Computed values

AuCuNi₂Zn₄ (R3̄m) by DFT (r2SCAN) -> V/N 12.8 Å^3/atom